Relaxed structures from a DFT study of interstitial N at the perfect screw dislocation in Ge (Fd-3m)

They can include metastable forms and reference structures, such as a clean host or a free molecule. Learned potentials proposed many of the starting structures, and made any amorphous part.

The defect in the dipole's cell (Ge576N, charge +1), relaxed in r2SCAN:
577
Lattice="21.2816 -19.7002 2.0054 20.7081 19.7002 -2.014 0 0 16.0607" pbc="T T T"
Ge 30.18 10.271 -1.019
Ge 27.84 9.514 -0.8
Ge 13.866 6.902 -0.654
Ge 13.868 9.363 -0.719
Ge 25.531 6.233 -0.592
Ge 16.184 10.207 -0.586
Ge 23.177 10.291 -0.58
Ge 25.487 13.596 -0.62
Ge 18.56 6.142 -0.489
Ge 20.874 6.986 -0.484
Ge 20.859 9.448 -0.531
Ge 16.177 12.671 -0.55
Ge 23.166 12.754 -0.525
Ge 18.492 13.51 -0.48
Ge 18.598 3.682 -0.336
Ge 18.464 15.971 -0.339
Ge 20.77 16.824 -0.322
Ge 30.056 0.632 -0.065
Ge 20.699 19.279 -0.056
Ge 16.461 0.383 -0.015
Ge 23.42 0.446 0.016
Ge 40.784 0.402 0.005
Ge 14.201 -0.469 0.059
Ge 5.83 0.47 0.084
Ge 21.103 -2.864 0.293
Ge 25.768 -3.659 0.43
Ge 14.124 -2.932 0.383
Ge 5.71 2.918 0.374
Ge 36.067 3.63 0.381
Ge 33.753 2.769 0.494
Ge 28.074 -2.794 0.591
Ge 8.045 3.665 0.634
Ge 11.833 -6.285 0.746
Ge 11.841 -3.866 0.67
Ge 8.044 6.143 0.74
Ge 30.452 -6.982 0.898
Ge 31.374 7.004 0.851
Ge 31.372 9.459 0.936
Ge 30.46 -9.449 0.967
Ge 10.357 9.409 1.022
Ge 9.477 -6.971 1.075
Ge 10.359 6.943 1.1
Ge 32.757 -6.155 1.237
Ge 29.029 3.929 1.212
Ge 29.02 6.335 1.163
Ge 12.689 10.196 1.24
Ge 32.732 -3.666 1.34
Ge 26.681 10.298 1.27
Ge 26.675 12.765 1.336
Ge 7.064 -2.772 1.434
Ge 12.756 2.798 1.41
Ge 15.053 6.108 1.401
Ge 24.368 7.015 1.444
Ge 17.36 9.405 1.438
Ge 24.355 9.477 1.41
Ge 14.997 13.488 1.443
Ge 26.754 3.015 1.523
Ge 22.051 6.172 1.53
Ge 17.372 6.943 1.491
Ge 19.677 10.246 1.476
Ge 19.664 12.706 1.521
Ge 21.978 13.549 1.506
Ge 4.747 -3.636 1.554
Ge 35.068 -2.926 1.59
Ge 15.075 3.644 1.557
Ge 10.758 -0.564 1.681
Ge 19.779 2.862 1.705
Ge 22.087 3.71 1.676
Ge 21.943 16.007 1.655
Ge 26.911 0.575 1.818
Ge 34.883 -0.482 1.91
Ge 17.568 -0.446 2.049
Ge 2.276 0.438 1.984
Ge 12.977 0.371 1.973
Ge 19.877 0.407 2.003
Ge 37.231 0.369 1.995
Ge 24.623 -0.375 2.104
Ge 6.971 -0.339 2.114
Ge 20.028 -16.842 2.273
Ge 22.335 -15.989 2.295
Ge 22.288 -3.678 2.336
Ge 17.611 -2.904 2.293
Ge 22.315 -13.531 2.435
Ge 15.3 -3.744 2.391
Ge 24.618 -2.843 2.404
Ge 30.109 0.679 2.448
Ge 37.231 2.82 2.35
Ge 4.538 3.735 2.388
Ge 17.659 -12.759 2.472
Ge 24.63 -12.695 2.515
Ge 17.656 -10.293 2.53
Ge 19.975 -9.453 2.491
Ge 19.974 -6.987 2.452
Ge 15.313 -6.202 2.529
Ge 22.295 -6.146 2.469
Ge 15.339 -13.598 2.559
Ge 24.628 -10.236 2.555
Ge 26.942 -6.946 2.641
Ge 10.628 -2.888 2.617
Ge 32.574 3.677 2.628
Ge 12.999 -9.479 2.73
Ge 26.945 -9.4 2.699
Ge 12.998 -7.03 2.74
Ge 29.265 -3.683 2.748
Ge 29.269 -6.149 2.839
Ge 9.2 3.005 2.769
Ge 32.562 6.137 2.779
N 28.364 0.108 2.904
Ge 30.182 10.271 3.005
Ge 9.101 0.596 3.051
Ge 30.238 3.023 3.1
Ge 33.965 -7.047 3.238
Ge 8.302 -6.124 3.156
Ge 11.549 6.108 3.177
Ge 8.315 -3.651 3.279
Ge 11.553 3.638 3.321
Ge 27.862 7.017 3.255
Ge 13.86 9.398 3.298
Ge 27.851 9.481 3.254
Ge 31.55 -2.879 3.366
Ge 25.541 6.195 3.445
Ge 13.871 6.931 3.366
Ge 16.184 10.216 3.429
Ge 23.173 10.28 3.433
Ge 25.481 13.582 3.383
Ge 18.551 6.133 3.522
Ge 20.868 6.977 3.527
Ge 20.855 9.439 3.48
Ge 16.172 12.678 3.461
Ge 23.163 12.741 3.485
Ge 18.487 13.518 3.534
Ge 36.257 -3.751 3.586
Ge 3.539 -2.834 3.622
Ge 16.272 2.821 3.622
Ge 25.573 3.731 3.568
Ge 38.566 -2.911 3.686
Ge 23.263 2.894 3.704
Ge 18.586 3.671 3.671
Ge 18.458 15.98 3.673
Ge 20.764 16.828 3.695
Ge 38.494 -0.453 3.932
Ge 3.372 -0.391 3.979
Ge 21.059 -0.419 4.031
Ge 33.71 0.34 4.029
Ge 16.326 0.373 4
Ge 23.359 0.438 4.017
Ge 40.803 0.4 3.983
Ge 20.679 19.282 3.977
Ge 14.002 -0.485 4.106
Ge 5.632 0.458 4.064
Ge 23.513 -16.81 4.275
Ge 18.841 -16.034 4.311
Ge 18.782 -3.723 4.316
Ge 21.094 -2.876 4.302
Ge 31.341 -0.55 4.295
Ge 14.119 -2.934 4.395
Ge 5.709 2.919 4.391
Ge 36.037 3.631 4.419
Ge 18.824 -13.572 4.461
Ge 25.804 -13.509 4.526
Ge 21.141 -12.73 4.453
Ge 21.136 -10.268 4.502
Ge 23.455 -9.436 4.549
Ge 16.486 -7.019 4.523
Ge 23.449 -6.976 4.506
Ge 18.802 -6.184 4.452
Ge 25.758 -3.698 4.484
Ge 14.177 -12.769 4.615
Ge 16.489 -9.48 4.555
Ge 25.771 -6.156 4.617
Ge 11.783 -3.682 4.647
Ge 28.531 -0.573 4.626
Ge 33.708 2.787 4.564
Ge 28.126 -12.697 4.704
Ge 14.174 -10.316 4.688
Ge 28.126 -10.242 4.724
Ge 11.786 -6.161 4.748
Ge 28.111 -2.988 4.748
Ge 7.989 3.854 4.691
Ge 8 6.272 4.772
Ge 30.455 -7.002 4.917
Ge 31.361 6.941 4.862
Ge 31.357 9.412 4.948
Ge 30.456 -9.461 4.979
Ge 10.363 9.417 5.04
Ge 9.469 -6.962 5.104
Ge 10.356 6.958 5.109
Ge 32.804 -6.285 5.23
Ge 29.052 6.105 5.2
Ge 32.804 -3.86 5.296
Ge 29.067 3.605 5.274
Ge 12.689 10.208 5.283
Ge 26.663 10.316 5.28
Ge 7.072 -2.815 5.415
Ge 15.051 6.091 5.412
Ge 17.36 9.402 5.45
Ge 24.348 9.471 5.424
Ge 26.657 12.773 5.353
Ge 12.767 2.758 5.455
Ge 22.043 6.172 5.543
Ge 17.37 6.937 5.506
Ge 24.359 7.008 5.456
Ge 19.679 10.244 5.487
Ge 19.667 12.707 5.53
Ge 15.004 13.488 5.464
Ge 21.984 13.553 5.516
Ge 4.752 -3.658 5.555
Ge 35.081 -2.933 5.593
Ge 26.734 2.853 5.572
Ge 15.083 3.622 5.574
Ge 9.07 0.547 5.694
Ge 19.767 2.86 5.713
Ge 22.075 3.71 5.685
Ge 21.953 16.014 5.663
Ge 35.066 -0.469 5.903
Ge 17.56 -0.452 6.008
Ge 6.851 -0.389 5.978
Ge 2.273 0.436 6.046
Ge 19.851 0.403 5.978
Ge 26.818 0.404 6.028
Ge 37.354 0.37 5.979
Ge 24.5 -0.427 6.06
Ge 12.859 0.325 6.134
Ge 20.03 -16.847 6.279
Ge 22.338 -16 6.303
Ge 17.598 -2.909 6.296
Ge 22.318 -13.541 6.449
Ge 15.29 -3.756 6.408
Ge 22.248 -3.702 6.35
Ge 24.563 -2.871 6.417
Ge 37.255 2.815 6.352
Ge 4.534 3.734 6.4
Ge 17.649 -12.762 6.493
Ge 24.634 -12.705 6.531
Ge 17.649 -10.3 6.549
Ge 19.967 -9.46 6.51
Ge 19.959 -7 6.472
Ge 15.306 -6.216 6.535
Ge 22.276 -6.162 6.488
Ge 15.328 -13.604 6.589
Ge 24.626 -10.25 6.572
Ge 9.201 2.869 6.636
Ge 12.981 -9.496 6.715
Ge 26.954 -9.449 6.715
Ge 12.981 -7.034 6.705
Ge 26.948 -6.992 6.666
Ge 32.495 3.631 6.693
Ge 29.3 -3.806 6.803
Ge 10.628 -3.019 6.78
Ge 32.52 6.106 6.818
Ge 29.288 -6.24 6.903
Ge 31.688 -0.615 7.015
Ge 30.175 10.251 7.011
Ge 10.729 -0.61 7.067
Ge 8.279 -6.123 7.181
Ge 31.624 -3.041 7.248
Ge 11.53 6.101 7.186
Ge 27.846 7.011 7.209
Ge 27.842 9.468 7.23
Ge 33.968 -7.034 7.297
Ge 8.275 -3.654 7.327
Ge 30.188 2.834 7.344
Ge 11.515 3.628 7.305
Ge 13.87 9.361 7.307
Ge 25.534 6.176 7.444
Ge 13.867 6.901 7.375
Ge 16.185 10.207 7.443
Ge 23.174 10.29 7.445
Ge 25.484 13.597 7.407
Ge 18.557 6.141 7.538
Ge 20.871 6.985 7.542
Ge 20.856 9.447 7.497
Ge 16.18 12.67 7.475
Ge 23.163 12.753 7.502
Ge 18.494 13.511 7.547
Ge 36.264 -3.753 7.594
Ge 3.559 -2.837 7.625
Ge 16.288 2.828 7.647
Ge 25.557 3.709 7.573
Ge 38.567 -2.908 7.707
Ge 23.242 2.883 7.71
Ge 18.593 3.681 7.689
Ge 18.467 15.971 7.684
Ge 20.771 16.826 7.704
Ge 33.819 0.308 7.92
Ge 38.493 -0.454 7.973
Ge 3.509 -0.39 7.999
Ge 20.981 -0.425 8.035
Ge 16.458 0.38 8.004
Ge 23.279 0.426 7.997
Ge 40.782 0.405 8.01
Ge 20.698 19.281 7.958
Ge 14.198 -0.472 8.082
Ge 27.824 -0.415 8.14
Ge 5.83 0.469 8.112
Ge 23.507 -16.808 8.298
Ge 18.854 -16.027 8.32
Ge 18.759 -3.727 8.33
Ge 21.065 -2.88 8.315
Ge 14.12 -2.937 8.411
Ge 30.044 0.53 8.377
Ge 5.71 2.916 8.404
Ge 36.061 3.623 8.421
Ge 18.832 -13.569 8.472
Ge 21.146 -12.726 8.463
Ge 21.14 -10.267 8.515
Ge 16.466 -7.029 8.541
Ge 23.45 -6.972 8.52
Ge 18.782 -6.188 8.467
Ge 25.757 -3.686 8.482
Ge 33.748 2.752 8.543
Ge 25.805 -13.511 8.551
Ge 14.143 -12.778 8.637
Ge 16.472 -9.491 8.571
Ge 23.457 -9.431 8.563
Ge 25.771 -6.146 8.623
Ge 28.077 -2.849 8.645
Ge 14.145 -10.308 8.703
Ge 11.838 -3.873 8.7
Ge 8.046 3.661 8.666
Ge 28.121 -12.682 8.774
Ge 28.127 -10.233 8.776
Ge 11.828 -6.294 8.776
Ge 8.046 6.138 8.774
Ge 31.349 6.973 8.89
Ge 30.471 -9.485 9.018
Ge 30.479 -7.032 8.959
Ge 31.358 9.435 8.97
Ge 9.473 -6.987 9.105
Ge 10.364 6.929 9.139
Ge 10.367 9.391 9.068
Ge 28.996 6.275 9.214
Ge 32.784 -6.192 9.269
Ge 28.986 3.851 9.276
Ge 12.698 10.181 9.276
Ge 26.677 10.298 9.284
Ge 32.786 -3.713 9.363
Ge 12.759 2.796 9.442
Ge 15.054 6.108 9.432
Ge 24.352 9.474 9.431
Ge 26.673 12.765 9.357
Ge 7.062 -2.773 9.464
Ge 17.374 6.943 9.522
Ge 24.362 7.011 9.458
Ge 17.36 9.405 9.468
Ge 19.677 10.246 9.505
Ge 15.01 13.479 9.476
Ge 21.975 13.552 9.534
Ge 4.744 -3.635 9.582
Ge 35.108 -2.939 9.616
Ge 26.711 2.908 9.603
Ge 15.078 3.643 9.588
Ge 22.046 6.171 9.556
Ge 19.662 12.708 9.551
Ge 10.763 -0.565 9.712
Ge 19.767 2.86 9.733
Ge 22.074 3.709 9.7
Ge 21.94 16.01 9.684
Ge 35.013 -0.487 9.915
Ge 2.275 0.441 10.005
Ge 12.985 0.369 10.004
Ge 19.836 0.405 10.031
Ge 26.624 0.449 10.014
Ge 37.315 0.375 10.006
Ge 17.541 -0.45 10.079
Ge 24.371 -0.404 10.068
Ge 6.969 -0.34 10.143
Ge 20.03 -16.841 10.296
Ge 22.336 -15.986 10.32
Ge 17.598 -2.909 10.323
Ge 15.291 -3.752 10.422
Ge 22.239 -3.703 10.358
Ge 24.545 -2.852 10.411
Ge 37.257 2.825 10.374
Ge 4.539 3.738 10.416
Ge 22.317 -13.528 10.465
Ge 17.653 -12.765 10.504
Ge 24.632 -12.69 10.546
Ge 19.965 -9.462 10.522
Ge 19.956 -7.001 10.482
Ge 22.27 -6.161 10.498
Ge 15.333 -13.608 10.592
Ge 17.647 -10.303 10.561
Ge 24.633 -10.231 10.586
Ge 15.302 -6.211 10.559
Ge 10.63 -2.89 10.647
Ge 26.951 -9.392 10.733
Ge 26.959 -6.936 10.676
Ge 32.552 3.652 10.667
Ge 12.986 -9.495 10.761
Ge 12.989 -7.043 10.771
Ge 29.314 -3.672 10.764
Ge 9.202 3.002 10.801
Ge 32.548 6.122 10.818
Ge 29.297 -6.146 10.877
Ge 30.099 0.609 10.984
Ge 30.178 10.278 11.032
Ge 9.102 0.593 11.082
Ge 8.3 -6.126 11.183
Ge 30.2 3.026 11.203
Ge 11.553 6.101 11.214
Ge 33.984 -7.064 11.276
Ge 8.316 -3.651 11.308
Ge 27.838 7.05 11.271
Ge 13.864 9.396 11.337
Ge 27.842 9.504 11.272
Ge 31.633 -2.912 11.379
Ge 11.557 3.632 11.356
Ge 13.874 6.927 11.401
Ge 25.48 13.586 11.407
Ge 25.522 6.216 11.467
Ge 20.855 9.439 11.51
Ge 16.187 10.213 11.463
Ge 23.171 10.285 11.455
Ge 16.174 12.676 11.5
Ge 23.161 12.746 11.511
Ge 36.278 -3.76 11.622
Ge 25.537 3.758 11.59
Ge 18.552 6.134 11.554
Ge 20.869 6.977 11.556
Ge 18.488 13.518 11.57
Ge 38.582 -2.912 11.718
Ge 3.536 -2.831 11.65
Ge 16.276 2.821 11.656
Ge 23.239 2.899 11.732
Ge 18.588 3.671 11.707
Ge 18.458 15.98 11.715
Ge 20.764 16.828 11.731
Ge 27.985 -0.349 11.912
Ge 38.541 -0.453 11.964
Ge 3.365 -0.389 12.007
Ge 16.333 0.375 12.045
Ge 23.268 0.446 12.045
Ge 33.992 0.379 12.022
Ge 40.834 0.404 12.012
Ge 20.679 19.282 12.02
Ge 14.008 -0.484 12.144
Ge 20.998 -0.419 12.069
Ge 5.628 0.459 12.093
Ge 23.514 -16.807 12.301
Ge 18.859 -16.025 12.339
Ge 18.77 -3.727 12.348
Ge 21.074 -2.875 12.332
Ge 31.789 -0.582 12.275
Ge 14.122 -2.933 12.429
Ge 5.707 2.92 12.421
Ge 36.076 3.652 12.444
Ge 18.834 -13.564 12.49
Ge 21.149 -12.719 12.483
Ge 21.143 -10.258 12.531
Ge 23.458 -6.956 12.53
Ge 18.793 -6.187 12.483
Ge 25.752 -3.645 12.479
Ge 25.805 -13.507 12.555
Ge 14.168 -12.781 12.646
Ge 16.482 -9.485 12.584
Ge 23.462 -9.419 12.578
Ge 16.479 -7.024 12.554
Ge 25.778 -6.114 12.635
Ge 28.068 -2.783 12.609
Ge 33.762 2.81 12.574
Ge 28.128 -12.695 12.735
Ge 14.167 -10.324 12.719
Ge 11.785 -3.68 12.679
Ge 7.989 3.854 12.72
Ge 28.13 -10.239 12.755
Ge 11.786 -6.159 12.778
Ge 8 6.272 12.802
Ge 30.466 -6.998 12.949
Ge 31.364 6.974 12.89
Ge 30.459 -9.459 13.013
Ge 31.362 9.438 12.977
Ge 9.469 -6.957 13.132
Ge 10.356 6.959 13.14
Ge 10.362 9.42 13.072
Ge 29.034 6.211 13.223
Ge 32.819 -6.303 13.266
Ge 32.825 -3.881 13.342
Ge 29.029 3.752 13.288
Ge 12.688 10.211 13.32
Ge 26.659 10.335 13.303
Ge 7.073 -2.813 13.443
Ge 15.053 6.091 13.446
Ge 24.344 9.49 13.449
Ge 26.656 12.787 13.379
Ge 12.77 2.757 13.49
Ge 17.373 6.936 13.539
Ge 24.35 7.034 13.479
Ge 17.363 9.402 13.484
Ge 19.681 10.243 13.519
Ge 15.001 13.488 13.502
Ge 21.986 13.552 13.548
Ge 4.751 -3.655 13.582
Ge 35.102 -2.939 13.627
Ge 26.717 2.95 13.592
Ge 15.086 3.622 13.608
Ge 22.043 6.177 13.576
Ge 19.669 12.707 13.564
Ge 9.069 0.548 13.724
Ge 22.077 3.715 13.725
Ge 21.954 16.014 13.697
Ge 19.772 2.863 13.752
Ge 35.191 -0.473 13.948
Ge 26.805 0.496 13.859
Ge 6.849 -0.387 14.007
Ge 24.512 -0.378 14.041
Ge 19.872 0.409 14.049
Ge 37.444 0.378 14.028
Ge 17.577 -0.446 14.063
Ge 2.274 0.436 14.083
Ge 12.861 0.326 14.17
Ge 20.043 -16.842 14.309
Ge 22.348 -15.993 14.333
Ge 17.607 -2.904 14.336
Ge 15.298 -3.749 14.443
Ge 22.261 -3.683 14.373
Ge 24.57 -2.828 14.427
Ge 37.278 2.825 14.382
Ge 4.535 3.736 14.431
Ge 22.326 -13.533 14.478
Ge 17.662 -12.749 14.522
Ge 19.974 -9.448 14.539
Ge 19.968 -6.987 14.5
Ge 22.284 -6.145 14.513
Ge 15.346 -13.585 14.618
Ge 24.641 -12.694 14.56
Ge 17.657 -10.287 14.578
Ge 24.635 -10.235 14.599
Ge 15.311 -6.209 14.567
Ge 12.986 -9.482 14.744
Ge 26.96 -9.424 14.738
Ge 12.986 -7.022 14.735
Ge 26.955 -6.959 14.679
Ge 29.262 -3.669 14.746
Ge 9.2 2.87 14.666
Ge 32.534 3.669 14.694
Ge 10.63 -3.015 14.81
Ge 32.54 6.14 14.834
Ge 29.276 -6.141 14.88
Ge 31.755 -0.616 14.852
Ge 10.728 -0.607 15.099
Ge 8.28 -6.115 15.209
Ge 11.529 6.103 15.216
Ge 27.84 7.072 15.242
Ge 33.963 -7.029 15.344
Ge 31.608 -3.011 15.252
Ge 30.198 2.978 15.271
Ge 11.513 3.63 15.335
Ge 8.276 -3.649 15.357
Ge 36.254 -3.752 15.643
Ge 25.553 3.784 15.596
Ge 38.56 -2.908 15.749
Ge 3.561 -2.838 15.658
Ge 16.291 2.829 15.681
Ge 23.266 2.899 15.748
Ge 27.862 -0.388 15.9
Ge 33.84 0.324 15.883
Ge 38.494 -0.454 16.047
Ge 3.509 -0.391 16.034
Ge 21.083 -0.404 16.094
Ge 23.507 -16.807 16.331
Ge 18.871 -16.018 16.351
Ge 18.788 -3.71 16.365
Ge 18.843 -13.559 16.502
Ge 21.155 -12.718 16.493
Ge 21.148 -10.258 16.544
Ge 23.461 -6.958 16.544
Ge 18.8 -6.174 16.498
Ge 25.807 -13.507 16.58
Ge 16.485 -9.476 16.6
Ge 23.464 -9.42 16.591
Ge 16.481 -7.014 16.571
Ge 25.78 -6.126 16.643
Ge 14.162 -12.755 16.662
Ge 14.158 -10.288 16.731
Ge 28.121 -12.674 16.801
Ge 28.125 -10.222 16.799
